Computed values

formula, space group, case, functional, remark, result
anatase TiO2, I4_1/amd, "Cr(Ti) center, charge 0, spin 1, about C2v symmetry, nucleus: Ti with 6 O at 1.86 to 2.04 Å, 3.02 Å from the atom with the most spin, mean of 2 alike", DD-PBE0 on HSE06 geometries, not checked against measurements, quadrupole coupling eQVzz/h of ⁴⁷Ti 10.2 MHz
"SiF3–OSiH3 + H3O⁺(aq) (Si–O acid hydrolysis, SiO2 cluster model)", -, "associative attack at 1 molar etchant, with 6 more water molecules included explicitly", LC-ωPBE-D3(BJ)/SMD//B3LYP-D4, "this method missed its lab check; rough, as its top isn't a saddle; probably too high, as the hydronium must stay beside the bond", "Gibbs energy barrier at 25 °C (largest rise from the reactants or any minimum reached first) 44.8 kJ/mol; log10 of the Eyring rate per bond in s⁻¹ (25 °C, 1 mol/L of etchant) 5.0"
aqueous cleavage of the Si-C bond of Si(OH)2-CH2 in the ring Si(OH)2CH2(SiH2CH2)2 (a cluster model of SiC or SiCO) by HF2⁻, -, "associative attack at 1 molar etchant, with 3 more water molecules included explicitly", ωB97M-V/C-PCM//B3LYP-D4, this method missed its lab check, "Gibbs energy of the reactant complex relative to the separated reactants (25 °C) 15.9 kJ/mol; Gibbs energy of the first transition state relative to the separated reactants (Si-F forms, 25 °C) 78.9 kJ/mol; Gibbs energy of the intermediate relative to the separated reactants (adduct, 25 °C) 54.4 kJ/mol; Gibbs energy of the second transition state relative to the separated reactants (Si-C breaks and 3 H transfers, 25 °C) 150.4 kJ/mol; Gibbs energy of the product complex relative to the separated reactants (25 °C) -76.9 kJ/mol"
"aminated monoclinic HfO2(001), with 3.8 bridging NH2 and 3.8 bridging OH per nm², then modified (NH2 replaced by Cl: 0.9 per nm²)", -, "recoil ejection of HfCl from the surface, HfCl launched outward along the surface normal with 17.14 eV, all its atoms at one velocity, 5 Hf-O surface bonds, Hf 2.54 Å below the highest atom, 1.06 nm² cell at 0 K, single run, the outgoing fragment being the kicked atoms with any ligands still hanging on, minus any that broke away", r²SCAN molecular dynamics, "may be off, as the trajectory didn't conserve energy well", rise of the departing fragment (at 13.3 fs) 0.51 Å; rise of the departing fragment (at 26.8 fs) 1.00 Å; rise of the departing fragment (at 43.3 fs) 1.55 Å; rise of the departing fragment (at 58.3 fs) 2.00 Å; rise of the departing fragment (at 77.8 fs) 2.53 Å; rise of the departing fragment (at 97.3 fs) 3.00 Å